imidazole adsorbed on Mo(110), with half a layer of O in threefold hollows (2×1), coverage 0.89 per nm², intact
functional: vdW-DF2
remark: at best metastable, as a reacted form is lower in r2SCAN+rVV10
shortest bond from adsorbate N to surface Mo: 2.43 Å